| Formula | Symmetry | Case | observed | Method | Remark | Highest zone-center phonon [cm-1] |
|---|---|---|---|---|---|---|
| Sc2MgSnO6 | P-6m2 | - | - | MACE-MPA-0+D3(BJ) (machine-learned potential) | without LO-TO splitting | 670 |
| Ca2ZrSnO6 | I4/m | - | - | rigid-ion Morse (force field) | without LO-TO splitting | 929 |
| cubic tin(II) telluride | - | biaxially strained by -1% in the (110) plane | unstrained SnTe (rock salt, Fm-3m): zone-centre TO phonon 3.2 meV, or 25.8 cm⁻¹ (4 K) | DFT (PBEsol) | without LO-TO splitting | 47 |
| ScInN2 | R-3m | +1% biaxial strain in the (10-10) plane | - | MACE-MPA-0 (machine-learned potential) | without LO-TO splitting | 488 |
| AuCuIn2Sn6 | C2 | - | - | PET-OMat-S (machine-learned potential) | without LO-TO splitting | 152 |
| vacancy-ordered double perovskite Rb2SnBr6 | Fm-3m | +0.5% biaxial strain in the (110) plane | - | DFT (PBE) | without LO-TO splitting | 199 |
| ordered Cs0.5Li1.5O | P-3m1 | - | - | PET-MAD-S 1.6 (machine-learned potential) | without LO-TO splitting | 866 |
| ordered In0.5Ga0.5Se | P-3m1 | - | - | PET-OMAD-S+D3(BJ) (machine-learned potential) | without LO-TO splitting | 270 |
| YGa2 | P6/mmm | - | - | DFT (PBEsol) | without LO-TO splitting | 275 |
| Hf2TiCN2 | I4mm | - | - | MACE-MPA-0 (machine-learned potential) | without LO-TO splitting | 553 |
| InAlAsP | Pmm2 | using the InGaAsP cell parameters | - | DFT (LDA) | without LO-TO splitting | 407 |
| CdZn2Te3 | Cm | Cm configuration, 44% heteroatomic pairs | - | Stillinger-Weber (force field) | without LO-TO splitting | 271 |
| GaAl2AsSb2 | P3m1 | biaxially strained by -2.25% in the (0001) plane | - | DFT (LDA) | without LO-TO splitting | 368 |
| CaCl2 | Fm-3m | +3.38% shear strain between [110] and [001] | - | DFT (PBEsol) | without LO-TO splitting | 195 |
| LaCrAsS | P4/nmm | - | - | PET-OMat-S (machine-learned potential) | without LO-TO splitting | 298 |
| Ba2P | R-3m | - | - | DFT (LDA) | without LO-TO splitting | 207 |